Simulation summary

| crystal | case | method | remark | domain wall energy (negative if stripe domains are favored) [meV/Å] | maximum polar displacement between domain walls normalized to the single-domain value |
|---|---|---|---|---|---|
| an uncharged 180° domain wall in an NbOI2-type monolayer of NbOBr2 | at +2% strain along the metal-oxygen chain axis with the other axis held, started between two pairs of chains, two walls per 2 cells | GGA-PBEsol | not checked against measurements; the wall may be at a saddle, and functionals differ widely | 0.63 | 0.99 |